## Al2SrO4 (space group P21, no. 4)
PBE0 results
magnetic moment: 0.00 μ_B/atom

## IrAu3Zn4 (space group Im-3m)
r²SCAN results
magnetic moment: 0.00 μ_B/atom

## LaTa4B4 (space group Immm)
PBE results
magnetic moment: 0.00 μ_B/atom

## GaO(OH) (space group Cm)
r²SCAN results
magnetic moment: 0.00 μ_B/atom

## ScNi3NaO5 (space group P2/m, no. 10)
r²SCAN results
magnetic moment: 0.00 μ_B/atom

## BiLiP2O7 (space group P1, no. 1)
r²SCAN results
magnetic moment: 0.00 μ_B/atom

## PBr4Cl5 (space group P1, no. 1)
r2SCAN+D4 results
magnetic moment: 0.00 μ_B/atom

## BaK2O2 (space group I-42d, no. 122)
r²SCAN results
magnetic moment: 0.00 μ_B/atom

## Au2BaSiS4 (space group I-42m, no. 121)
HSE06 results
magnetic moment: 0.00 μ_B/atom

## Ga2Mg5 (space group Ibam, no. 72)
PBE results
magnetic moment: 0.00 μ_B/atom

## BaSiOTeSe (space group Pna21, no. 33)
HSE06+D3 results
magnetic moment: 0.00 μ_B/atom

## AlP (space group I-43d, no. 220)
r²SCAN results
magnetic moment: 0.00 μ_B/atom

## CuLiB2Se4 (space group Pc, no. 7)
HSE06 results
magnetic moment: 0.00 μ_B/atom

## PdY4Br5 (space group C2/m, no. 12)
optB86b-vdW results
magnetic moment: 0.00 μ_B/atom

## LiAsSe2 (space group Cc, no. 9)
HSE06 results
magnetic moment: 0.00 μ_B/atom

## EuMn2As2 (space group P-3m1)
r²SCAN results
remark: the magnetic order is undecided
magnetic moment: 1.40 μ_B/atom

## Tc3Nb4Si (space group P4mm, no. 99)
r²SCAN results
magnetic moment: 0.00 μ_B/atom

## AlNd2O3N (space group I4mm, no. 107)
PBE results
remark: 4f moments left out
magnetic moment: 0.00 μ_B/atom

## MgNaP (space group P-62m, no. 189)
r2SCAN+rVV10 results
magnetic moment: 0.00 μ_B/atom

## KCuMn3S4 (space group Cmme)
r²SCAN results
magnetic moment: 0.00 μ_B/atom

## PdAlO2 (space group R-3m)
r²SCAN results
magnetic moment: 0.00 μ_B/atom

## ZnPdF4 (space group I41md)
r²SCAN results
magnetic moment: 0.00 μ_B/atom

## CaGe2Cl4 (space group P-3m1, no. 164)
r2SCAN+rVV10 results
magnetic moment: 0.00 μ_B/atom

## YCs3F6 (space group Pm-3n, no. 223)
r²SCAN results
magnetic moment: 0.00 μ_B/atom

## FeCoF6 (space group P21, no. 4)
r2SCAN+U results
magnetic moment: 0.00 μ_B/atom

## CrMoAt6 (space group R3, no. 146)
r2SCAN+rVV10 results
magnetic moment: 0.75 μ_B/atom

## Mo2P2O7 (space group C2/m)
r2SCAN+U results
magnetic moment: 0.00 μ_B/atom

## Al2EuCeO6 (space group Fm-3m, no. 225)
PBE results
magnetic moment: 0.70 μ_B/atom

## CoTlLiS2 (space group P21/c, no. 14)
r²SCAN results
magnetic moment: 0.00 μ_B/atom

## tetragonal PdO (space group P42/mmc, no. 131)
r²SCAN results
magnetic moment: 0.00 μ_B/atom

## BiTl2SbO4 (space group C2, no. 5)
r2SCAN+rVV10 results
magnetic moment: 0.00 μ_B/atom

## BiTeF (space group R-3m, no. 166)
r2SCAN+rVV10 results
magnetic moment: 0.00 μ_B/atom